Calculations on Ga$_{3}$O$_{3}$N (Imm2, #44) with r2SCAN+rVV10 yield an enthalpy of formation of -1.64 eV/atom.

With r2SCAN+rVV10, we obtain for Ti$_{3}$SnO$_{8}$ (titanium tin oxide) (P2, #3) an enthalpy of formation of -3.01 eV/atom.

With DFT (r2SCAN), we obtain for zircon-type samarium orthoarsenate an enthalpy of formation of -2.60 eV/atom.

Calculations on HgSn$_{2}$As$_{2}$ (mercury tin arsenide) (C2/m, #12) (no spin) with r2SCAN+rVV10 yield an enthalpy of formation of -0.01 eV/atom.